DFT results

We ran r²SCAN on an O atom (bonded to 2 In, 1 Ga and 1 Zn; 3.15 Å from the defect) at an O vacancy holding two H (charge +2; as one H on metal and a hydroxyl; the missing O was bonded to 3 In and 1 Ga; nearest metals In at 2.1 Å, In at 2.2 Å, Ga at 2.3 Å, In at 2.4 Å and Ga at 3.4 Å) in amorphous form of InGaZnO₄ (remark: such values missed their lab check; a learned potential made the glass) and found that its nuclear quadrupole coupling constant C_Q of ¹⁷O is -1.47 MHz and its EFG tensor asymmetry is 0.54.